Computed values

Task: estimate the GGA-PBEsol result for xenotime-type AsO₄Sc.
Answer: calculated energy gap 3.58 eV

Task: estimate the r²SCAN result for rhombohedral PS₃Se₄Y₈ (R3̄m, rhombohedral).
Answer: near-Fermi-level density of states (DOS, window half-width ≈ 0.4 eV) 0.370 states/eV per atom

Task: estimate the r²SCAN result for the (001) surface of orthorhombic Pd₃V₂ (Cmcm, orthorhombic) (film 4.3 angstroms in thickness).
Answer: nearest-neighbor distance averaged over all atoms 2.419 angstrom, geometric slab thickness excluding atomic radii 2.299 angstrom and min. internuclear distance 2.259 angstrom

Q: What does r²SCAN give for Ba4SnF10 (I4/m)?
A: The ΔEf is -3.82 eV per atom.

Q: What does r2SCAN+D3(BJ)-ATM give for tetragonal CaSi₃Zn₄ (P4/mmm, tetragonal)?
A: The near-Fermi-level density of states (DOS, window half-width ≈ 0.4 eV) is 0.170 states/eV per atom.

Task: estimate the GGA-PBEsol result for the (11-20) surface of Nb3V4Sn2 (P-3m1) (9.0 Å film).
Answer: workfunction 4.35 eV

Task: estimate the HSE06 result for the (010) surface of orthorhombic Cd₂HgTe₃ (Imm2, orthorhombic) (film 13.8 angstroms in thickness).
Answer: CBM depth below vacuum 4.01 eV

Task: estimate the HSE06 result for Pb8Mg2Te5SSe4 (Amm2).
Answer: V/N 30.8 Å3/atom